With LDA, we obtain for a neutral Cd vacancy (V_Cd) (next to 2 Se and 2 Te) in Cd6SSe2Te3 (C222, orthorhombic) (24-atom supercell) a computed widest gap near the Fermi level of 0.617 eV and a computed gap between filled and empty levels of 0.617 eV.
With PBEsol, we obtain for a neutral O vacancy (next to 1 Ge and 2 Pd) in a sheet of Pd2GeO6 (27-atom cell) (remark: doubtful) an ionization potential of 7.4 eV.
With PBEsol, we obtain for an Ag-for-Pd substitution (Ag_Pd) in A15 V3Pd (1 out of 8) a density of states within about 0.4 eV of the Fermi level of 1.335 states/eV per atom.
Calculations on Cu7GaAl4 (P-1, triclinic) with OFR2 yield a density of states within about 0.4 eV of the Fermi level of 0.226 states/eV per atom.
Calculations on a S-for-O substitution (S_O) (site 1 of 2) in Na5PuO6 (C2/m, monoclinic) (1 out of 18) with r2SCAN yield a net spin moment of the cell of 2.999 μB and a largest spin moment on one atom of 1.530 μB.
With PBEsol, we obtain for MgAl2Te4 (C2, monoclinic) (remark: doubtful) a mean electron mass of 0.40 electron masses.
Calculations on W6IrAl (Pm-3) with PBEsol yield a density of states within about 0.4 eV of the Fermi level of 0.757 states/eV per atom.
Calculations on the (0001) PtCu3 surface (P63/mmc, hexagonal) (film thickness 4.2 Å) with BLYP (remark: doubtful: it includes the strain energy of another functional's geometry) yield a surface energy of 1.1 J/m².
Calculations on CoPt4 (I4/mmm, tetragonal) with r2SCAN yield a density of states within about 0.4 eV of the Fermi level of 1.077 states/eV per atom, a spin polarisation near the Fermi level of -25.92 % and a largest spin moment on one atom of 2.236 μB.
With PBEsol, we obtain for a neutral Au vacancy (V_Au) (12-fold site) in Sc6Au5Ga (C2/m, monoclinic) (36-atom supercell, referenced to the pure elements) a defect formation energy of 2.1 eV.
With HSE06, we obtain for the (11-20) CdGaSbTe surface (R3m, rhombohedral) (film thickness 6.6 Å) an ionization potential of 5.3 eV.
Calculations on TaV2Pt (Ama2, orthorhombic) with AM05 (remark: doubtful: it includes the strain energy of another functional's geometry) yield an energy of mixing from V3Pt and Ta3Pt in the Pm-3n structure of 26.76 meV/atom.